optB88-vdW//rev-vdW-DF2 gives the reaction 2 MoOCl3(g) + Si2H6(g) → Mo(s) + MoO2Cl2(g) + 2 SiCl2(g) + 3 H2(g) (remark: this method missed its lab check, putting depositions too far uphill) a ΔEel for the reaction of 0.03 eV, a Gibbs free energy of reaction at 200 °C and 1 bar partial pressure of each gas of -1.64 eV, a Gibbs free energy of reaction at 300 °C and 1 bar partial pressure of each gas of -1.95 eV and a Gibbs free energy of reaction at 400 °C and 1 bar partial pressure of each gas of -2.25 eV.

optB88-vdW//rev-vdW-DF2 predicts that the reaction Rh(C2H4)2(acac)(g) + 23/2 O3(g) → Rh(s) + 2 C2H4(g) + 5 CO2(g) + 23/2 O2(g) + 7/2 H2O(g) (acac: acetylacetonate) (remark: this method missed its lab check, putting depositions too far uphill) has a ΔEel for the reaction of -38.96 eV, a Gibbs free energy of reaction at 200 °C and 1 bar partial pressure of each gas of -45.52 eV, a Gibbs free energy of reaction at 300 °C and 1 bar partial pressure of each gas of -46.90 eV and a Gibbs free energy of reaction at 400 °C and 1 bar partial pressure of each gas of -48.24 eV.

RPBE//rev-vdW-DF2 predicts that the reaction Ru(CO)5(g) + 5/2 O2(g) → Ru(s) + 5 CO2(g) (remark: this method missed its lab check, putting depositions too far uphill) has a ΔEel for the reaction of -12.13 eV, a Gibbs free energy of reaction at 200 °C and 1 bar partial pressure of each gas of -12.48 eV, a Gibbs free energy of reaction at 300 °C and 1 bar partial pressure of each gas of -12.57 eV and a Gibbs free energy of reaction at 400 °C and 1 bar partial pressure of each gas of -12.67 eV.

r2SCAN+rVV10//rev-vdW-DF2 gives the reaction Ta(N(CH3)2)5(g) + 3 Al(CH3CH(CH2)CH3)3(g) → Al3Ta(s) + 9/2 CH3CH(CH3)CH3(g) + 9/2 CH3C(CH2)CH3(g) + 5 CH3NCH2(g) + 5/2 H2(g) (remark: this method missed its lab check, putting depositions too far uphill) a ΔEel for the reaction of 6.38 eV, a Gibbs free energy of reaction at 200 °C and 1 bar partial pressure of each gas of -3.72 eV, a Gibbs free energy of reaction at 300 °C and 1 bar partial pressure of each gas of -5.58 eV and a Gibbs free energy of reaction at 400 °C and 1 bar partial pressure of each gas of -7.44 eV.